DFT results

crystal, space group, system, functional, formation energy from the elements [eV per atom], experiment
In2SiSe5, "P21/c, #14", -, r²SCAN+rVV10, -0.59, -
Ta(CN2)N, Pm, -, r²SCAN+rVV10, -0.23, -
zinc zirconium titanium telluride (Zn2ZrTiTe6), "Pm, #6", -, r²SCAN+rVV10, -0.75, -
bismuth cadmium hafnium sulfide (Bi2CdHfS6), "Pbcn, #60", spin polarization neglected, r²SCAN+rVV10, -0.87, -
LaAl2 (lanthanum dialuminide), "P42/mmc, #131", -, r²SCAN, -0.51, LaAl2 (Fd-3m): formation enthalpy -150.7 kJ/mol
gadolinium nickel oxide (Gd2Ni2O5), "P21/m, #11", -, r²SCAN+U, -2.60, -
nickel rhodium antimonide (NiRh2Sb3), "P-6m2, #187", -, r²SCAN+rVV10, -0.22, -
gallium vanadium oxide (GaV2O4), "I41/amd, #141", -, r²SCAN+U, -2.37, -
Mg3TiO5, Cmme, -, r²SCAN, -3.10, -
Y3MnC4, Immm, -, r²SCAN, -0.35, -
calcium gallium arsenide (Ca3Ga3As4), "P21/m, #11", -, r²SCAN, -0.93, -
Co-Pd-Cu compound CoPd4Cu3, "Im-3m, #229", -, r²SCAN, -0.10, -
ScAs3S6, "P-1, #2", -, r²SCAN+rVV10, -0.63, -
scandium aluminum phosphide (ScAlP), "P4/nmm, #129", -, r²SCAN+rVV10, -1.10, -
bonattite (CuSO4·3H2O), -, -, r²SCAN, -1.14, "formation enthalpy -1684.3 kJ/mol for CuSO4(H2O)3 (bonattite, 298.15 K)"
K3AsSe2S2, "Pnma, #62", -, HSE06, -0.95, -